## Si3H8* dissociation into SiH3SiHSiH3* and H* on Si-terminated TaSi2(10-12) with 15.7 preadsorbed F atoms per nm², lateral cell area: 1.53 nm²
optB88-vdW//rev-vdW-DF2 results
remark: the same calculation in rev-vdW-DF2 missed its lab check on clean surfaces' barriers; the surface itself rearranges; the layer rearranges into a lower form than its reference; an adsorbed state may be short-lived; it may split as it lands; the layer has a lower arrangement that the search missed; counts from the reactant's rearranged layer; the top may be too high, as its layer is in a higher form than the reactant's; the search may have missed a lower arrangement of the layer; may include a further rebuilding of the surface
reaction barrier measured from the adsorbed reactant: 1.36 eV

## the reaction Ru(Me-amd)2(CO)2* → Ru(CH3NC(CH3)NCH2)(Me-amd)(CO)2* + H* on Ru(10-15) precovered with 5.9 Al per nm², 1.69 nm² cell, Me-amd: N,N'-dimethylacetamidinate
rev-vdW-DF2 results
remark: this method missed its lab check on clean surfaces' barriers
reaction barrier measured from the adsorbed reactant: 0.74 eV
transition-state level on the energy profile, with the gas-phase reactant as zero: -3.42 eV